r2SCAN with HSE06 band edges run on HfZrO4 (HZO) [P-1], P interstitial, ordered alloy (remark: a lower state may be missing; the host's gap may be too narrow) finished: E(+3/+1) - E_VBM = 3.46 eV, E_CBM - E(+3/+1) = 1.92 eV, E(+1/-1) - E_VBM = 4.03 eV, E_CBM - E(+1/-1) = 1.35 eV, E(-1/-3) - E_VBM = 4.38 eV, E_CBM - E(-1/-3) = 1.00 eV
G₀W₀@r2SCAN + r2SCAN relaxation energies run on 4H-silicon carbide, K-on-C substitution, 2b site, CN = 4 (Si), d_avg = 1.88 Å (remark: a lower state may be missing; an unsure finite-size correction; a charge may not be stable; the host's gap may be too narrow; not converged with the cell's size; not checked against measurements) finished: E(+4/+3) - E_VBM = 0.92 eV, E(+3/+2) - E_VBM = 1.24 eV